DFT results

[HSE06] Cu6InSn in P-6m2, Zn substituting for Cu (site 2 of 2), 1 in 18: DOS within ~0.4 eV of EF = 0.216 states/eV per atom
[HSE06] Pt4Au(110) in I4/m, #87, 13.3 Å thick film: theoretical E_gap = 0.00 eV